Calculated properties

Task: estimate the r²SCAN result for AuV (space group I4_1/amd).
Answer: largest site-resolved magnetic moment 2.25 μB, magnetization 0.00 T, Fermi-level spin polarization magnitude 0.00 % and energy gain of the FM state over the most stable alternative spin configuration -92.8 meV per magnetic atom

Task: estimate the HSE result for KBe4P3 (space group P-43m).
Answer: calculated band gap E_g 0.00 eV

Q: What does r2SCAN+rVV10 give for Na2SeI6 (space group Fddd)?
A: The theoretical density is 4.35 g/cm3, the signed distance to the hull of all other phases (positive above) is 59 meV/atom and the E_coh per atom is 2.12 eV/atom.

Task: estimate the HSE06+D3 result for Bi2Ga4O10 (space group P2_1/c).
Answer: mean atomic volume 12.4 Å3/atom

Q: What does r²SCAN give for Lu2Sr2O5 (space group P2/c)?
A: The magnetic moment per atom is 0.00 μ_B/atom.

When Ni4Fe (Fm-3m) is measured, the work function is 5 eV.
Q: What does r²SCAN give for the (001) surface plane of Ni4Fe (space group I4/m)?
A: The work function is 4.77 eV.

Q: What does r2SCAN+U give for RuInNi2O6 (space group R3)?
A: The largest site-resolved magnetic moment is 1.65 μB, the magnetization is 0.11 T and the energy gain of the FM state over the most stable alternative spin configuration is -89 meV per magnetic atom.

Q: What does r²SCAN give for Au4TiLa2O2 (space group Cmcm)?
A: The formation enthalpy is -1.68 eV/atom.